Simulation summary

| formula | symmetry | system | method | remark | result |
|---|---|---|---|---|---|
| hexagonal TaNi3 | P6_3/mmc, no. 194 | - | optB88-vdW | - | mean density of states in a window of roughly ±0.2 eV centred on EF 0.512 states/eV per atom |
| rhombohedral MgSiN2 | R-3m, no. 166 | - | DFT-PBEsol | - | mean density of states in a window of roughly ±0.2 eV centred on EF 0.078 states/eV per atom |
| trigonal MoRuIrO6 | P3m1, no. 156 | (0001) in-plane biaxial strain of -0.5% | DFT (r2SCAN) | - | mean density of states in a window of roughly ±0.2 eV centred on EF 0.261 states/eV per atom; spin polarization P close to the Fermi level 8.30 %; maximum local spin moment 1.373 Bohr magnetons; E(ε) − E(0) 0.872 meV per atom; average in-plane stress (tensile positive) -2.829 GPa |
| NbS2 | R-3m | - | LDA (VWN) | - | mean density of states in a window of roughly ±0.2 eV centred on EF 0.633 states/eV per atom; average Fermi velocity 4.213 10⁵ m/s |
| tetragonal AgNi2Co3 | P4/mmm, no. 123 | - | OFR2 | - | mean density of states in a window of roughly ±0.2 eV centred on EF 0.944 states/eV per atom; spin polarization P close to the Fermi level -70.62 %; maximum local spin moment 1.828 Bohr magnetons |
| Ir5Cu | P4/mmm | - | DFT (r2SCAN) | - | mean density of states in a window of roughly ±0.2 eV centred on EF 0.896 states/eV per atom; direction-averaged Drude plasma frequency 7.460 eV; unscreened plasma energy in the basal plane 7.918 eV; Drude plasma energy ħω_p along the c axis 6.447 eV; bulk resistivity × MFP, directional mean 5.460 10⁻¹⁶ Ω m²; bulk resistivity × MFP, basal plane 4.962 10⁻¹⁶ Ω m² |
| tetragonal CaLa2SiN | P4/mmm, no. 123 | - | rev-vdW-DF2 | - | mean density of states in a window of roughly ±0.2 eV centred on EF 0.418 states/eV per atom |
| tetragonal MgFePt2 | P4/mmm, no. 123 | (001) in-plane biaxial strain of +1% | hybrid DFT (HSE06) | - | mean density of states in a window of roughly ±0.2 eV centred on EF 0.233 states/eV per atom; spin polarization P close to the Fermi level -26.38 %; maximum local spin moment 3.708 Bohr magnetons; E(ε) − E(0) 1.737 meV per atom; average in-plane stress (tensile positive) 1.754 GPa |
| RhPt5 | Cmmm | +3% biaxial strain in the (010) plane, other dimensions held | DFT (r2SCAN) | - | mean density of states in a window of roughly ±0.2 eV centred on EF 1.948 states/eV per atom; E(ε) − E(0) 45.05 meV per atom; average in-plane stress (tensile positive) 14.55 GPa |
| tetragonal FeAgNi | I4mm, no. 107 | cell parameters taken from FeRhNi | DFT (LDA) | - | mean density of states in a window of roughly ±0.2 eV centred on EF 0.892 states/eV per atom; average Fermi velocity 3.178 10⁵ m/s; spin polarization P close to the Fermi level -64.24 %; maximum local spin moment 2.484 Bohr magnetons |
| trigonal CuIr2 | P-3m1, no. 164 | - | hybrid DFT (HSE06) | - | mean density of states in a window of roughly ±0.2 eV centred on EF 0.551 states/eV per atom; average Fermi velocity 6.928 10⁵ m/s; Voigt–Reuss–Hill shear modulus 140.7 GPa; E_VRH 362.1 GPa; C11 587.9 GPa; C12 188.6 GPa |
| orthorhombic WMoRu3Ag3 | Amm2, no. 38 | - | WC | - | mean density of states in a window of roughly ±0.2 eV centred on EF 0.602 states/eV per atom |
| TiW4 | R-3m | - | DFT-PBEsol | - | mean density of states in a window of roughly ±0.2 eV centred on EF 0.435 states/eV per atom; Voigt–Reuss–Hill shear modulus 115.9 GPa; E_VRH 305.1 GPa; C11 424.1 GPa; C12 202.5 GPa; C13 206.9 GPa |
| VNi6Bi | P4/mmm | -3% biaxial strain in the (001) plane, other dimensions held | DFT (r2SCAN) | doubtful: the average over energy may be far from the value at the Fermi level itself, and can even change the other way | mean density of states in a window of roughly ±0.2 eV centred on EF 0.695 states/eV per atom |
| orthorhombic Ca2GaSi | Amm2, no. 38 | - | hybrid DFT (HSE06) | - | mean density of states in a window of roughly ±0.2 eV centred on EF 0.224 states/eV per atom; average Fermi velocity 5.721 10⁵ m/s |
| tetragonal MoCu4Al3 | P4/mmm, no. 123 | cell parameters taken from MoRu4Al3 | DFT-PBEsol | - | mean density of states in a window of roughly ±0.2 eV centred on EF 0.644 states/eV per atom; spin polarization P close to the Fermi level 20.79 %; maximum local spin moment 0.376 Bohr magnetons |
| orthorhombic Co4CuAgAl2 | Cmmm, no. 65 | - | optB88-vdW | - | mean density of states in a window of roughly ±0.2 eV centred on EF 1.249 states/eV per atom; spin polarization P close to the Fermi level -72.52 %; maximum local spin moment 1.006 Bohr magnetons |
| trigonal TiReS3Se | P3m1, no. 156 | - | r2SCAN+rVV10 | - | mean density of states in a window of roughly ±0.2 eV centred on EF 0.509 states/eV per atom; spin polarization P close to the Fermi level 65.70 %; maximum local spin moment 0.594 Bohr magnetons |
| LaGa6 | P4/mmm | - | HSEsol | - | mean density of states in a window of roughly ±0.2 eV centred on EF 0.148 states/eV per atom |
| tetragonal YPt6Sb | P4/mmm, no. 123 | - | DFT (r2SCAN) | - | mean density of states in a window of roughly ±0.2 eV centred on EF 0.373 states/eV per atom |
| Hf2GaSb3 | P-4m2 | - | DFT-PBEsol | - | mean density of states in a window of roughly ±0.2 eV centred on EF 0.366 states/eV per atom; direction-averaged Drude plasma frequency 4.040 eV; unscreened plasma energy in the basal plane 4.699 eV; bulk resistivity × MFP, directional mean 20.43 10⁻¹⁶ Ω m²; bulk resistivity × MFP, basal plane 15.13 10⁻¹⁶ Ω m² |
| tetragonal CaMgAu2 | P4/mmm, no. 123 | [100], [001] shear strain component = +3.6% | vdW-DF | - | mean density of states in a window of roughly ±0.2 eV centred on EF 0.406 states/eV per atom; average Fermi velocity 8.138 10⁵ m/s; E(ε) − E(0) 2.442 meV per atom; τ 1.073 GPa |
| tetragonal Sc2Sb | P4/nmm, no. 129 | - | BEEF-vdW | - | mean density of states in a window of roughly ±0.2 eV centred on EF 0.926 states/eV per atom |
| orthorhombic Co3Cd2B2 | Cmmm, no. 65 | - | DFT-PBEsol | - | mean density of states in a window of roughly ±0.2 eV centred on EF 0.784 states/eV per atom; spin polarization P close to the Fermi level -35.09 %; Voigt–Reuss–Hill shear modulus 69.70 GPa; E_VRH 182.5 GPa; maximum local spin moment 1.310 Bohr magnetons; isotropic Poisson ratio (VRH) 0.309 |
| orthorhombic TaW4Ru | Cmm2, no. 35 | - | hybrid DFT (HSE06) | - | mean density of states in a window of roughly ±0.2 eV centred on EF 0.567 states/eV per atom |
| trigonal TiSn2Se6 | P-31m, no. 162 | cell parameters taken from TiSn2S6 | MS2 | - | mean density of states in a window of roughly ±0.2 eV centred on EF 0.157 states/eV per atom |
| orthorhombic MoIr5 | Cmmm, no. 65 | external pressure of 8 GPa | r2SCAN+SOC | - | mean density of states in a window of roughly ±0.2 eV centred on EF 0.673 states/eV per atom |
| orthorhombic TiTaWAl | Pmmm, no. 47 | - | DFT (r2SCAN) | - | mean density of states in a window of roughly ±0.2 eV centred on EF 0.816 states/eV per atom; average Fermi velocity 3.195 10⁵ m/s; direction-averaged Drude plasma frequency 4.194 eV; bulk resistivity × MFP, directional mean 10.92 10⁻¹⁶ Ω m² |
| hexagonal Ti2RhPtAl2 | P-6m2, no. 187 | - | DFT (r2SCAN) | - | mean density of states in a window of roughly ±0.2 eV centred on EF 0.572 states/eV per atom; Voigt–Reuss–Hill shear modulus 42.64 GPa; E_VRH 118.1 GPa; C11 298.7 GPa; C12 146.3 GPa; C13 108.4 GPa |
| rhombohedral Y2Ru3Ni | R-3m, no. 166 | - | DFT (r2SCAN) | - | mean density of states in a window of roughly ±0.2 eV centred on EF 0.620 states/eV per atom; direction-averaged Drude plasma frequency 3.396 eV; unscreened plasma energy in the basal plane 4.059 eV; bulk resistivity × MFP, directional mean 19.64 10⁻¹⁶ Ω m²; bulk resistivity × MFP, basal plane 13.82 10⁻¹⁶ Ω m² |
| tetragonal Hf3ZrC2N2 | P4mm, no. 99 | - | WC | - | mean density of states in a window of roughly ±0.2 eV centred on EF 0.202 states/eV per atom |
| cubic CdLa3O | Pm-3m, no. 221 | ε_[110] = -1%, uniaxial | DFT (r2SCAN) | doubtful | mean density of states in a window of roughly ±0.2 eV centred on EF 0.619 states/eV per atom |